DFT results

## Ge2Sn3C3 [#6]
DFT-PBEsol results
DOS near EF (about ±0.2 eV): 0.077 states/eV per atom

## Ni3Nb2 [#139]
DFT-r2SCAN results
volume: 13.5 Å³/atom

## chalcopyrite zinc tin diarsenide [#122], +2.4% strain applied along the [110] axis
DFT-r2SCAN results
energy relative to the unstrained structure: 4.032 meV per atom
uniaxial stress (+ tensile, − compressive): 2.130 GPa

## SnFe2Zr [#225]
DFT-PBEsol results
longitudinal sound velocity vl (polycrystalline): 6.024 km/s
transverse wave speed cT in a polycrystalline solid: 3.416 km/s
Debye temperature derived from elastic moduli: 462.7 K

## Al2MoTi3 [#65]
DFT-r2SCAN results
DOS near EF (about ±0.2 eV): 0.364 states/eV per atom
Voigt–Reuss–Hill shear modulus: 67.48 GPa
VRH-averaged elastic modulus E: 174.7 GPa
ν_VRH: 0.294
longitudinal sound velocity vl (polycrystalline): 6.742 km/s
transverse wave speed cT in a polycrystalline solid: 3.640 km/s

## AgCo2 [#140]
MACE-MPA-0 (machine-learned potential) results
volume: 14.6 Å³/atom

## Al5As4Sb [#44]
vdW-DF-cx results
average electron effective mass: 0.32 m_e

## arsenopyrite-type iridium dinitride, -0.5% strain applied along the [010] axis
MS1 results
average electron effective mass: 1.47 m_e

## SnAg2BaSe4 [#112]
DFT-PBEsol results
remark: doubtful: the cell's symmetry or starting geometry may have kept it from a lower structure
DOS near EF (about ±0.4 eV): 0.323 states/eV per atom
energy relative to the ordered I-42m structure: 113.9 meV per atom

## Ta5V3 [#123]
DFT-r2SCAN results
volume: 16.4 Å³/atom

## Zn3Zr2Hf [#123]
DFT-r2SCAN results
DOS near EF (about ±0.4 eV): 0.408 states/eV per atom

## Pd3Pt3Ge8 [P2/m]
MS-PBEl results
remark: doubtful: it includes the strain energy of another functional's geometry
formation energy per atom: -0.42 eV per atom

## SrCaCo4C4 [I422]
r2SCAN+rVV10 results
DOS near EF (about ±0.2 eV): 0.521 states/eV per atom

## Al6As5Sb [#6]
DFT-r2SCAN results
volume: 23.9 Å³/atom

## C16H11ClO [#1]
HSE06+BSE results
EB of the lowest-lying direct exciton: 1.865 eV
energy of the first bright exciton: 2.281 eV

## SnGaIrCa [#36], under 0.5 GPa pressure
DFT-r2SCAN results
cell length a: 4.272 Å
cell length b: 10.57 Å
unit-cell parameter c: 7.263 Å
D_calc: 8.518 g/cm³
mean distance to the closest neighbouring atom: 2.718 Å
distance from gallium to the closest atom in its first coordination shell: 2.607 Å

## Ca4Bi2O [I4/mmm], +1% uniaxial strain along [100]
DFT-PBEsol results
theoretical lowest direct band-gap energy E_dir: 0.995 eV

## Cu3WTi4 [#123], -1.5% (100) biaxial strain
DFT-r2SCAN results
DOS near EF (about ±0.2 eV): 0.783 states/eV per atom
spin polarisation near the Fermi level: 2.46 %
maximum spin magnetic moment on a single atom: 0.762 Bohr magnetons
energy relative to the unstrained structure: 4.092 meV per atom
average in-plane stress (tensile positive): -2.502 GPa

## Cd2SeTe [#156]
DFT-PBEsol results
theoretical lowest direct band-gap energy E_dir: 0.157 eV

## Mo2As2P [#44], Imm2 ordering, 10% unlike pairs
MVS results
DOS near EF (about ±0.4 eV): 0.257 states/eV per atom

## RhSeSO8 [Cm], at 2 GPa
rev-vdW-DF2 results
maximum spin magnetic moment on a single atom: 0.526 Bohr magnetons

## molybdenum diphosphide [#12], +2.4% strain applied along the [001] axis
PET-OMat-S (machine-learned potential) results
energy relative to the unstrained structure: 7.021 meV per atom
uniaxial stress (+ tensile, − compressive): 6.291 GPa

## Nb2Ta2SiP7 [#1]
PET-OMat-S (machine-learned potential) results
remark: without LO-TO splitting
top zone-centre optical mode: 383 cm^-1

## NiMo2Ta [#166]
r2SCAN-L results
DOS near EF (about ±0.2 eV): 0.949 states/eV per atom
mean carrier speed at the Fermi energy: 3.801 10⁵ m/s

## Sn4CuAg2Ni [#12]
HISS results
theoretical band gap Eg: 0.00 eV

## V2WGe2 [P4/mbm]
DFT-PBEsol results
volume: 14.1 Å³/atom

## AlAgGeO4 [#82], I-4 ordering, 33% unlike pairs
DFT-r2SCAN results
average electron effective mass: 0.53 m_e

## AgBi2Sb [P2/m], on the lattice of AgSn2Sb
BEEF-vdW results
DOS near EF (about ±0.2 eV): 0.461 states/eV per atom
mean carrier speed at the Fermi energy: 7.724 10⁵ m/s

## C5H13O3P [#14]
rMS-RPBEl results
average electron effective mass: 0.93 m_e

## Cu2AgIr3 [#156]
MACE-MPA-0 (machine-learned potential) results
single-crystal elastic constant C44: 52.36 GPa
ν_VRH: 0.328
longitudinal sound velocity vl (polycrystalline): 4.499 km/s
transverse wave speed cT in a polycrystalline solid: 2.275 km/s
Debye temperature derived from elastic moduli: 313.1 K

## ZnMg4S5 [#166]
PET-MAD-S 1.6 (machine-learned potential) results
lowest optical phonon frequency at Γ (imaginary shown as negative): 74.37 cm^-1

## TiW8 [I4/mmm]
DFT-r2SCAN results
DOS near EF (about ±0.2 eV): 0.320 states/eV per atom